DFT results

formula, case, functional, remark, result
otherwise clean silicon (001)-(2×1) surface whose top atomic layer is germanium, "reaction SnH2* → Sn* + H2(g) (elimination from an adsorbed fragment; the group's H leaves with one of its own H atoms) bridging neighbouring atoms of two dimers in one row (Ge and Ge), 2.36 nm² cell", transition-state theory on r2SCAN+rVV10, not checked against measurements; the surface rearranged as it relaxed, decadic logarithm of the kinetic constant in 1/s from the starting configuration of the reaction path at 400 °C 6.8; decadic logarithm of the kinetic constant in 1/s from the starting configuration of the reaction path at 600 °C 8.2; decadic logarithm of the kinetic constant in 1/s from the starting configuration of the reaction path at 800 °C 9.1; decadic logarithm of the kinetic constant in 1/s from the starting configuration of the reaction path at 1000 °C 9.7
(110) face of silicon capped with hydrogen atoms, "reaction Si3H8(g) + H* → Si2H5* + SiH4(g) (exchange with a surface group; the molecule's Si atom gives one of its own H atoms to the leaving group, and takes the surface's) at a surface Si atom, 1.25 nm² cell", transition-state theory on rev-vdW-DF2//r2SCAN+rVV10, not checked against measurements, "log10 of the surface reaction rate constant in s⁻¹, starting from the adsorbed state, at 800 °C 4.7"
α-cristobalite SiO2(101) with 4.9 Q3 silanols (single Si-OH) per nm², "reaction O-Si(SiCl3)Cl2* + H2O → O-Si(SiCl3)Cl(OH)* + HCl (co-reactant's ligand exchange; following O-H* + Si2Cl6 → O-Si(SiCl3)Cl2* + HCl; the grafted Si is bonded to one O of the surface; SiCl3 = trichlorosilyl), 1.63 nm² cell", transition-state theory on r2SCAN+rVV10, this method missed its lab check on barriers, "log10 of the surface reaction rate constant in s⁻¹, starting from the adsorbed state, at 300 °C 7.5; log10 of the surface reaction rate constant in s⁻¹, starting from the adsorbed state, at 400 °C 8.2"